Mg-Ta co-doped wurtzite AlN with 16.7% Mg and 8.33% Ta on the cation sites ((0001) film at 0% biaxial strain, one quasi-random Al36Mg8Ta4N48 cell, lowest unconstrained path found for polarization reversal in 48 formula units) was studied in HSE06 on r2SCAN+rVV10 geometries (remark: not checked against measurements), where its energy barrier to polarisation reversal, ΔE<sub>b</sub> equals 79.3 meV per formula unit.

Within r2SCAN+rVV10, tellurium-doped ZrO<sub>2</sub>, monoclinic P21/c polymorph, 12.5% cation-site doping (stress-free, one quasi-random Zr28Te4O64 cell) is found to have a β of 99.0 deg and a crystal volume per cation-sublattice site of 35.90 Å^3.

The reaction Si-O + H2O → Si-OH + H-O of one molecule with one Si-O bond in amorphous Y2Si2O7 (at one 1.57 Å bond picked for a low transition state, with the attacked Si bonded to 4 O, and the leaving O to 1 Si and 1 Y at an angle of 139° to the bond) was studied in r2SCAN on r2SCAN+rVV10 geometries (remark: not checked against measurements; a learned potential made the glass; other bonds change too; the search is unsure in glasses with a metal; includes a lasting rearrangement of the glass), where its pre-reaction complex (PRC) formation energy from the free gas molecule and the empty glass host equals -0.87 eV.

Within r2SCAN+rVV10, polar orthorhombic (Pca21) ZrO2 with Ca on 3.12% of the cation sites and compensating vacancies on 1.56% of the O sites ((001) film at +2% biaxial strain, one quasi-random Zr31CaO63 cell, uniform polarization reversal with oxygen crossing the cation planes, through Pbcm) is found to have a V‡ per cation site of 33.90 Å^3 and a calculated VBM–CBM gap (at the transition state) of 3.36 eV.

Within RPBE on r2SCAN geometries, a Sn interstitial (Sn<sub>i</sub>) in Ta<sub>2</sub>N (tantalum nitride) [P-31m] (remark: not checked against measurements) is found to have a dissolution energy of Sn, referenced to bulk Sn of 8.90 eV.

Within r²SCAN, an O atom (bonded to 2 In and 1 Ga; 1.96 Å from the defect) at interstitial H (charge -1; as a hydroxyl; nearest metals Zn at 2.6 Å, In at 2.8 Å, Ga at 2.9 Å, Ga at 2.9 Å and In at 3.1 Å) in InGaZnO<sub>4</sub> (amorphous, low density, 5.53 g/cm³) (remark: such values missed their lab check; a learned potential made the glass; it may ionize in a larger cell; metals trap two of the electrons, and in HSE06 such forms are almost never as stable as charge +1) is found to have a C_Q(¹⁷O) of 4.37 MHz and an EFG tensor asymmetry of 0.49.

An O atom (neighbours Ga at 1.83 Å (which has 4 O), Ga at 1.85 Å (4 O), In at 2.18 Å (5 O); 3.12 Å from the defect) at an O vacancy (charge +1; the missing O was bonded to 1 In and 2 Ga; nearest metals Ga at 2.1 Å, In at 2.1 Å, Ga at 2.6 Å, Ga at 2.9 Å and Ga at 3.4 Å) in a-InGaO (In:Ga = 1:5) was studied in r²SCAN (remark: not checked against measurements; a learned potential made the glass; it may ionize in a larger cell; this form is never the stable one in HSE06), where its contact hyperfine parameter for O-17 equals -61.8 MHz, its principal ¹⁷O HFCC (smallest in magnitude) equals -59.0 MHz, its principal value of A(¹⁷O) with the second-largest magnitude equals -59.2 MHz and its principal ¹⁷O hyperfine coupling constant of largest magnitude equals -67.2 MHz.

A Si substitutional on F (Si<sub>F</sub>) in alpha-AlF<sub>3</sub> was studied in r2SCAN with HSE06 band edges (remark: a further charge may be stable), where its max. stable charge state q equals 3 e and its lowest stable net charge equals -3 e.

Within PBEsol, SrTiO<sub>3</sub> with the perovskite structure ((111) film clamped to the lattice of SrVO3, space group P-1, pseudocubic axes a ≤ b ≤ c) (remark: not checked against measurements) is found to have a lattice parameter along the a axis of 3.846 angstrom, a b of 3.858 angstrom, a c of 3.863 angstrom, a V/f.u. of 57.28 Å^3, an average bond angle at anions shared by neighboring octahedra of 169.5 deg and a maximum absolute deviation of the lattice angles α, β, γ from 90° of 1.5 deg.

N_O in amorphous In-Ga-Zn-O (In:Ga:Zn = 5:1:3) was studied in HISS (remark: a learned potential made the glass; not checked against measurements, and a related check on crystals missed; a single hole may be bound too weakly), where its standard deviation over sites of the effective correlation energy U equals 0.90 eV.

the gas-phase reaction e + VOF<sub>2</sub> → VOF + F⁺ + 2e was studied in PBE0-D3(BJ)//ωB97X-D3(BJ) (remark: not checked against measurements), where its thermodynamic threshold (T = 0 K) equals 22.88 eV.

CH<sub>2</sub>CCH<sub>2</sub>_ads on ruthenium (0001) was studied in rev-vdW-DF2 (remark: this method missed its lab check on binding energies), where its harmonic Gibbs free energy of adsorption at 10 Pa and 200 °C equals -1.30 eV, its harmonic Gibbs free energy of adsorption at 10 Pa and 300 °C equals -1.03 eV and its harmonic Gibbs free energy of adsorption at 10 Pa and 400 °C equals -0.77 eV.

Within r2SCAN on r2SCAN+rVV10 geometries, a C atom (in C6H18HfN3; bonded to 3 H and N; C-N 1.48 Å; one of 5 alike) of the adsorbed product of the step Hf(NMe2)4 → Hf(NMe2)3* + NMe2* on clean (10-10)-oriented AlN surface (coverage 1.08 per nm²) (remark: the product may have lower forms) is found to have a Bader atomic charge q(C) in the electronic ground state of 0.27 e, a Bader charge of C with the core hole (hole charge included) of -0.81 e, a Bader electrons gained by the adsorbate upon core-hole creation (overestimates the charge transfer) of 0.17 and a full span of initial-state C 1s XPS shifts within the set of like atoms (highest − lowest) of 0.19 eV.

anatase TiO2 with 1 Pb for Ti and 1 O vacancy in 16 formula units (lowest arrangement found, stress-free, space group Pm, the ideal anatase cell's axes a ≤ b) was studied in PBEsol on r2SCAN+rVV10 geometries (remark: not checked against measurements), where its mean Born effective charge Z*<sub>aa</sub> of Ti equals 6.22 e, its mean Born effective charge Z*<sub>bb</sub> of Ti equals 6.40 e, its mean Ti Born charge Z* parallel to the c axis equals 5.56 e, its mean Born effective charge Z*<sub>aa</sub> of Pb equals 2.51 e, its mean Born effective charge Z*<sub>bb</sub> of Pb equals 4.24 e and its mean Pb Born charge Z* parallel to the c axis equals 3.36 e.

Within PBEsol on HSE06 geometries, Sn on Si's site next to interstitial N in diamond cubic Si [Fd-3m] (charge 0, spin 1/2, about Cs symmetry, nucleus: Si with 1 N at 1.76 Å and 3 Si at 2.33 to 2.44 Å, 3.05 Å from the atom with the most spin) (remark: sensitive to the k-mesh; the isotropic part lacks core polarization) is found to have an A<sub>iso</sub>(²⁹Si) of -47.8 MHz and an anisotropic part b of the silicon-29 hyperfine interaction (where A∥ = a + 2b) of -0.52 MHz.

polar orthorhombic Hf<sub>0.5</sub>Zr<sub>0.5</sub>O<sub>2</sub> with Sn substituting for 6.25% of the cations (stress-free, one quasi-random Hf15Zr15Sn2O64 cell, uniform polarization reversal with oxygen crossing the cation planes, through Pbcm) was studied in HSE06 on r2SCAN+rVV10 geometries (remark: not checked against measurements), where its energy barrier to polarisation reversal, ΔE<sub>b</sub> equals 180.8 meV per formula unit.

Within transition-state theory on rev-vdW-DF2//r2SCAN+rVV10, pinacolborane adsorbed on amorphous Si3N4 with 4.3 NH2 and 4.3 NH per nm² (1.16 nm² cell, gas at 10 Pa) (remark: not checked against measurements; one patch of a glass that a learned potential made; the slab has a lower form) is found to have a log10 θ<sub>eq</sub> of the intact molecule at 250 °C, neglecting reactions of -6.9.

Within r2SCAN on r2SCAN+rVV10 geometries, a slab model of the tetragonal HfO<sub>2</sub> (101) surface (P42/nmc, free-standing, 6 cation layers) (indexed on a 3.6 × 3.6 × 5.2 Å cell, 1×2 cell, bare, doped with 1 Si for Hf per 89 Å² cell, dopants in the middle layers) (remark: not checked against measurements) is found to have a Si solution energy E<sub>sol</sub> (α-cristobalite as source, monoclinic HfO<sub>2</sub> as by-product) of 0.790 eV per Si and an absolute difference in vacuum-level step between the doped and undoped films of 0.00 eV.

The reaction La(py)2* + 3 F* → La vacancy + LaF3(py)2(g) (py = pyridine) at a top La atom (originally bonded to 9 F) on LaF3(0001) (1.33 nm² cell) was studied in ωB97M-V//r2SCAN+rVV10 (remark: not checked against measurements; a state may be metastable), where its desorption energy of the volatile etch product equals 5.43 eV.

AlHBr* → AlH* + Br* on Al/Sc-terminated Al<sub>3</sub>Sc(111) was studied in rev-vdW-DF2, where its transition-state Al–Br bond length for the bond being broken equals 3.30 angstrom, its rigid-slab imaginary frequency at the first-order saddle point, given as a positive number equals 35 cm⁻¹ and its ZPVE correction to the forward barrier height equals -0.03 eV.

coherently strained Ni on Cu(111) was studied in r2SCAN+rVV10 (remark: this method missed its lab check on wetting), where its film growth energy per atom for ML 1 with unstrained bulk metal as the reference (negative sign = wetting) equals 0.29 eV, its energy per atom to add ML 2, referenced to strain-free bulk metal equals -0.01 eV, its energy per atom to add ML 3, referenced to strain-free bulk metal equals 0.02 eV, its first-monolayer wetting energy per unit area relative to the bulk metal (negative = wetting) equals 0.85 J/m², its binding energy per atom of the first monolayer relative to free atoms (positive = bound) equals 4.56 eV and its energy per atom for the first ML to go subsurface, under the outermost substrate layer equals -0.18 eV.

Within r2SCAN+rVV10 on rev-vdW-DF2 geometries, an ordered monolayer of the aminosilane C15H35NSi (O-H* + R-SiMe2(NMe2) → O-SiMe2R* + HNMe2, R = undecyl) on hydroxylated (0001) surface of α-quartz SiO<sub>2</sub> (geminal silanols, 9.7 OH/nm²) (remark: not checked against measurements; a small difference, which magnifies errors) is found to have an incremental reaction energy per added molecule (1.95 → 2.44 nm⁻², negative if exothermic) of -0.8 eV and an incremental reaction energy per added molecule (2.44 → 3.25 nm⁻², negative if exothermic) of -0.1 eV.

Within r²SCAN, an N vacancy near the interface of a Si<sub>3</sub>N<sub>4</sub> layer on the polar faces of Al<sub>0.25</sub>Ga<sub>0.75</sub>N (3.7 Å into the amorphous Si3N4 from interface 2, the N face, (000-1), of Al0.25Ga0.75N against Si3N4, at a site bonded to 3 Si) (remark: one site in one model; includes a wider rearrangement of the stack; the carrier is trapped on other atoms nearby; not converged with the cell's size; the same calculation in HSE06 missed its lab check) is found to have a thermodynamic charge-state transition energy (0/-1) from the valence band top of Al<sub>0.25</sub>Ga<sub>0.75</sub>N of 1.48 eV.

Within HSE06 (partly with r2SCAN force constants) + T-matrix and Boltzmann transport, a Sn substitutional on P (Sn<sub>P</sub>) in ZB InP (charge -1, no free-carrier scattering, 1e20 defects/cm³) (remark: the same calculation in r2SCAN missed its lab check on dopants that give free carriers) is found to have a lattice thermal conductivity at 300 K with defect scattering from the mass difference only of 37.7 W/mK.

An In atom (neighbours O at 2.14, 2.20, 2.23 and 2.39 Å; nearest metal Zn at 3.21 Å; 1.85 Å from the defect) with the most spin in its sphere at an O vacancy (charge +1; the missing O was bonded to 1 In, 1 Ga and 1 Zn; nearest metals In at 1.9 Å, Zn at 2.3 Å, Ga at 2.6 Å, In at 3.0 Å and In at 3.2 Å) in amorphous indium gallium zinc oxide with an atomic ratio of In:Ga:Zn = 2:3:1 was studied in LAK on r2SCAN geometries (remark: a learned potential made the glass; this form is never the stable one in HSE06), where its integrated s spin density within the atom's PAW sphere equals 0.224 electrons, its l = 1 projected spin population in the atom's PAW augmentation sphere equals 0.100 electrons and its spin-up minus spin-down d occupation in the atom's PAW sphere equals -0.006 electrons.

CH<sub>2</sub>CHCH<sub>2</sub>O_ads on copper (111) was studied in optB88-vdW//rev-vdW-DF2 (remark: the same calculation in rev-vdW-DF2 missed its lab check), where its formation energy relative to CH<sub>4</sub>(g), H<sub>2</sub>O(g) and H<sub>2</sub>(g) equals 3.25 eV.

The reaction NH3(g) + CH3* → NH2* + CH4(g) (exchange with a surface group; the molecule's H atom bonds to the surface group's C atom, and the rest of the molecule stays on the surface) at a surface Sc atom next to Ga on (0001) surface of GaN, hydrogen-terminated away from the reaction site (H on three top atoms in four, a neighbouring Ga bears H, 1.05 nm² cell) was studied in transition-state theory on RPBE//r2SCAN+rVV10 (remark: not checked against measurements), where its log10 k (s⁻¹) for barrier crossing from the adsorbed state, 700 °C equals 10.8, its log10 k (s⁻¹) for barrier crossing from the adsorbed state, 900 °C equals 11.1 and its log10 k (s⁻¹) for barrier crossing from the adsorbed state, 1100 °C equals 11.3.

Within PBEsol + Landauer transport, Cu substituting for Al at the Σ5 (310)[001] symmetric tilt grain boundary in CsCl-type RuAl (1.18 solute atoms per nm²) (remark: the same calculation in r2SCAN missed its lab check on pure metals' clean boundaries; may not be converged) is found to have a Δγ<sub>GB</sub> (specific resistance change from the clean GB) of 0.040 fΩ m², a resistance-area product of 2.29 fΩ m², a 1 − T̄ (T̄ = mean electron transmission probability) of 75.0 % and a Landauer conductance per unit area of 0.3277 ×10¹⁵ S/m².

The reaction [C4H7O2]* + HfCp(NMe2)3 → NMe2* + [C4H7O2]Hf(C5H5)(NMe2)2* (HfCp(NMe2)3 = (cyclopentadienyl)tris(dimethylamido)hafnium) at a full inhibitor layer of butanoic acid (bound by nPrCOOH + OH* → C4H7O2* + H2O; 5.0 per nm²) on amorphous HfO<sub>2</sub> with 6.7 OH/nm² (1.19 nm² cell, gas at 10 Pa) was studied in transition-state theory on rev-vdW-DF2//r2SCAN+rVV10 (remark: not checked against measurements; from a constrained structure, not a true saddle; one patch of a glass that a learned potential made; with estimated vibrations), where its Arrhenius activation energy for reaction from the adsorbed state (250 °C) equals 4.27 eV, its decadic logarithm of the rate coefficient in s⁻¹ for reaction out of the adsorbed state at 250 °C equals -33.1 and its lg of the reactive collision probability at the surface at 250 °C equals -47.1.

The reaction Ga* + 3 F* + 3 CH4(g) → Ga vacancy + Ga(CH3)3(g) + 3 HF(g) at a top Ga atom (originally bonded to 5 F) on amorphous GaF<sub>3</sub> model (1.39 nm² cell) was studied in rev-vdW-DF2//r2SCAN+rVV10 (remark: r2SCAN+rVV10 missed its lab check on which materials etch; one site of one small amorphous model), where its ΔE<sub>rxn</sub> per atom removed (overall reaction) equals 5.30 eV.

Within RPBE, B2 ScCu [Pm-3m] (remark: not checked against measurements) is found to have a Drude plasma frequency squared, (ħω_p,D)² of 25.3 eV².

Within r2SCAN+rVV10, SiH<sub>4</sub> on a suspended single layer of WS<sub>2</sub> (coverage 0.72 per nm², intact) is found to have an adsorbate charge state from Bader charge analysis (net charge, electron gain negative) of 0.00 e and a vacuum energy level shift on adsorption of 0.00 eV.